Task: estimate the rev-vdW-DF2 result for the band of the rock of CH3 bonded to Al and Hf (mixed with the rock of CH3 bonded to Al; 2 modes per cell) at the reacting site after the step O-H* + AlMe3 → O-AlMe2* + CH4 on hydroxylated monoclinic HfO2(-111), with 2.3 terminal OH and 2.3 bridging OH per nm² (1.3 nm² cell) (remark: such values missed their lab check in r2SCAN+rVV10; the product may have lower forms).
Answer: harmonic wavenumber (intensity-weighted mean) 576 cm-1

Task: estimate the PBEsol result for the band of the O-H stretch of weakly hydrogen-bonded OH bonded to Si (the 3rd highest in wavenumber of 3 such; one mode per cell) at the reacting site after the step Zr-O-H* + HfCl4 → Zr-O-HfCl3* + HCl (earlier: ZrCl4 binds at O-H and loses Cl as HCl, then H2O replaces the grafted group's Cl with OH, releasing HCl (three times)) on hydroxylated α-cristobalite SiO2(101) (single silanols, 4.9 OH/nm²) (1.6 nm² surface cell) (remark: such values missed their lab check in r2SCAN+rVV10; the product may have lower forms).
Answer: harmonic wavenumber 3392 cm-1

Q: What does RPBE at r2SCAN's lattice give for a pair made of H at an interstitial site and an As-on-B antisite defect in zinc-blende BAs (charge 0, C3v symmetry, local vibrational mode: the highest of 2, mainly a stretch of As-H)?
A: The harmonic wavenumber (64-site cell, one k-point) is 1715 cm-1.

Q: What does RPBE at r2SCAN's lattice give for a pair made of H at an interstitial site and Y at the Al position in AlN (charge -1, Cs symmetry, local vibrational mode: the highest of 3, mainly a stretch of Y-H)?
A: The harmonic wavenumber is 1717 cm-1.

Task: estimate the PBEsol result for the band of the Ge-C stretch of CH3 bonded to Ge (mixed with the twist of GeH2 bonded to C and Si; 2 modes per cell) at the reacting site after the step GeH3CH3(g) → GeH2CH3* + H* (at the two atoms of one dimer (bare Si and bare Si)) on clean Si(001)-2×1 (2.4 nm² cell) (remark: the product may have lower forms).
Answer: harmonic wavenumber (intensity-weighted mean) 573 cm-1

Q: What does rev-vdW-DF2 give for the band of the antisymmetric C-H stretch of CH3 bonded to Ga (4 modes per cell) at the reacting site after the step GaMe3 → GaMe2* + Me* on pristine Ru(0001) (1.0 nm² surface cell) (remark: such values missed their lab check in r2SCAN+rVV10; the product may have lower forms)?
A: The harmonic wavenumber (intensity-weighted mean) is 3035 cm-1.

Task: estimate the rev-vdW-DF2 result for the band of the O-H stretch of hydrogen-bonded OH bonded to Ga and In (one mode per cell) at the reacting site before the step O-SiH3* + H2O → O-SiH2(OH)* + H2 (earlier: SiH3(NiPr2) binds at O-H and loses NiPr2 as HNiPr2) on amorphous InGaZnO4 with 6.9 OH/nm² (1.2 nm² surface cell) (remark: such values missed their lab check in r2SCAN+rVV10; one small patch, and a learned potential made the glass).
Answer: harmonic wavenumber 3215 cm-1

Q: What does r2SCAN+rVV10 give for the band of the bend of OH bonded to two Al and Ru (the higher in wavenumber of 2 such; one mode per cell) at the reacting site after the step Ru(dmbd)(CO)3 → Ru(dmbd)(CO)2* + CO (dmbd = 2,3-dimethylbutadiene) on hydroxylated α-Al2O3(0001), with 15.3 bridging OH per nm² (1.4 nm² cell) (remark: such values missed their lab check in r2SCAN+rVV10; the product may have lower forms)?
A: The harmonic wavenumber is 1137 cm-1 and the harmonic wavenumber with D in place of H is 828 cm-1.

Q: What does PBEsol give for the band of the N-H stretch of weakly hydrogen-bonded NH bonded to three Ga (one mode per cell) at the reacting site before the step N-H* + HfCl4 → N-HfCl3* + HCl on GaN(10-10) with 1 ML NH2 atop surface Ga and 1 ML H atop surface N (one per site) (1.0 nm² surface cell)?
A: The harmonic wavenumber is 3194 cm-1.

Task: estimate the r²SCAN result for a pair made of H at an interstitial site and an As vacancy in AlAs (charge +2, C3v symmetry, local vibrational mode: the highest of 3, mainly a stretch of Al-H).
Answer: harmonic wavenumber 1535 cm-1, harmonic wavenumber (64-site cell, one k-point) 1531 cm-1 and harmonic wavenumber (D in place of the defect's H) 1104 cm-1

Q: What does r2SCAN+rVV10 give for the band of the bend of NH bonded to two Si (the 2nd highest in wavenumber of 4 such; one mode per cell) at the reacting site after the step N-H* + SiCl4 → N-SiCl3* + HCl on β-Si3N4(0001) with 6.0 NH2 and 6.0 NH per nm² (1.5 nm² cell) (remark: such values missed their lab check in r2SCAN+rVV10; the product may have lower forms)?
A: The harmonic wavenumber is 1226 cm-1 and the harmonic wavenumber with D in place of H is 1013 cm-1.

Q: What does rev-vdW-DF2 give for the band of the In-O stretch of OH bonded to Hf and In (mixed with the symmetric In-O stretch of OH bonded to three In; one mode per cell) at the reacting site after the step O-H* + HfCl4 → O-HfCl3* + HCl on hydroxylated (111) facet of bixbyite-structured In2O3 with 3.4 bridged OH groups/nm² (1.8 nm² surface cell) (remark: such values missed their lab check in r2SCAN+rVV10; noisy force constants; the product may have lower forms; less sure, as it couples to atoms that were held)?
A: The harmonic wavenumber is 376 cm-1.